DFT results

elementary step HCOOH* → CHOH* + O* on N(CH3)2-covered Mo(110) with 2.7 preadsorbed N(CH3)2 per nm², surface cell area 1.12 nm²; optB88-vdW//rev-vdW-DF2 (remark: the same calculation in rev-vdW-DF2 missed its lab check on clean surfaces' barriers; the barrier may be too high, as the path starts above the reactants' lowest state; any barrier to entering the layer is left out); energy of the transition state relative to the gas-phase reactant -1.31 eV